Simulation summary

We ran r²SCAN+rVV10 on a (01-12) slab of Ba2SrTeO6 in R-3 (remark: from the mean of two faces 0.7 eV apart; about 1.3 eV less on a face of like energy) and found that its EA (semi-local DFT) is 0.58 eV and its semilocal IP is 4.91 eV. We ran DFT-r2SCAN on the (001) surface of Sr2YSbO6 in P21/c (remark: from the mean of two faces 1.2 eV apart; about 1.5 eV more on a face of like energy) and found that its EA (semi-local DFT) is 0.36 eV and its semilocal IP is 5.23 eV. We ran r²SCAN+rVV10 on a (11-20) slab of Ba8Ti3Nb4O24 in P3m1 (remark: a learned potential puts a cut that couldn't be used 0.31 J/m² lower) and found that its EA (semi-local DFT) is 3.79 eV and its semilocal IP is 6.28 eV. We ran DFT-r2SCAN on a (11-1) slab of V2O3(SeO4)2 in C2/c and found that its EA (semi-local DFT) is 6.74 eV and its semilocal IP is 9.17 eV. We ran r²SCAN+rVV10 on the (110) surface of GaBF4 in I-42m and found that its EA (semi-local DFT) is 2.76 eV and its semilocal IP is 7.87 eV. When a (100) slab of B20 ruthenium monosilicide is calculated with r²SCAN+rVV10 (remark: about 0.7 eV more on a face of like energy), the EA (semi-local DFT) is 4.48 eV and the semilocal IP is 4.78 eV. We ran r²SCAN+rVV10 on a (11-20) slab of rhombohedral perovskite lanthanum gallate (remark: about 1.1 eV less on a face of like energy) and found that its EA (semi-local DFT) is 2.24 eV and its semilocal IP is 6.77 eV. We ran r²SCAN+rVV10 on a (111) slab of cesium hexafluorosilicate in Fm-3m and found that its EA (semi-local DFT) is -0.20 eV and its semilocal IP is 7.95 eV. When a (11-23) slab of In3O3N in R-3m is calculated with DFT-r2SCAN (remark: about 0.3 eV less on a face of like energy), the EA (semi-local DFT) is 5.20 eV and the semilocal IP is 5.81 eV. When a (100) slab of zircon scandium vanadate is calculated with DFT-r2SCAN, the EA (semi-local DFT) is 5.07 eV and the semilocal IP is 8.09 eV. We ran r²SCAN+rVV10 on a (0001) slab of gallium germanium telluride in P-3m1 and found that its EA (semi-local DFT) is 3.84 eV and its semilocal IP is 4.68 eV. We ran r²SCAN+rVV10 on a (111) slab of double perovskite Cs2NaScF6 (remark: about 1.7 eV more on a face of like energy) and found that its EA (semi-local DFT) is -0.73 eV and its semilocal IP is 6.95 eV. We ran r²SCAN+rVV10 on a (110) slab of ZnSiAsP in I2_12_12_1 and found that its EA (semi-local DFT) is 4.07 eV and its semilocal IP is 5.42 eV. We ran r²SCAN+rVV10 on a (100) slab of SnGe4O9 in C2 and found that its EA (semi-local DFT) is 3.82 eV and its semilocal IP is 7.64 eV. When a (110) slab of ordered Sc0.5Al0.5N in Pmc2_1 is calculated with r²SCAN+rVV10, the EA (semi-local DFT) is 1.22 eV and the semilocal IP is 4.61 eV. When a (110) slab of osmium disilicide in Cmce is calculated with r²SCAN+rVV10, the EA (semi-local DFT) is 3.92 eV and the semilocal IP is 5.04 eV.